compound  space group  method  magnetic moment [μB per atom]
CoOs2As4P2  P-1  DFT-r2SCAN  0.00
Ag  Pnnm  DFT-PBEsol  0.00
NaGe3N4  Pbca  r2SCAN+rVV10  0.00
Na4NbO4  No. 13  DFT-r2SCAN  0.00
K2SrCr2O8  No. 166  r2SCAN+rVV10  0.00
Sc2Te3  C2/m  optB86b-vdW  0.00
LaBi3Ge3Se3S9  No. 9  DFT-r2SCAN  0.00
HgNbS2  No. 194  rev-vdW-DF2  0.00
Nb2VMoSe6  No. 193  DFT-r2SCAN  0.30
Ni8Mn4OS11  No. 186  DFT-r2SCAN  0.00
FeIn  No. 123  DFT-r2SCAN  0.00
CuAlSi2N4  Pc  r2SCAN+rVV10  0.00